Computed values

* orthorhombic Ga5Ge [Cmmm, orthorhombic]: DFT-r2SCAN average DOS within approximately ±0.2 eV of the Fermi level 0.343 states/eV per atom
* orthorhombic ordered MgS0.6Te0.4 [Immm, orthorhombic]: DFT-PBEsol G_VRH 42.04 GPa, Young's modulus (Voigt–Reuss–Hill average) 103.2 GPa, highest Γ-point phonon frequency of the simulation cell 322.1 cm⁻¹, Poisson's ratio from the Hill-averaged bulk and shear moduli 0.227, polycrystalline longitudinal sound velocity 5.599 km s⁻¹, transverse acoustic velocity vT in polycrystalline form 3.328 km s⁻¹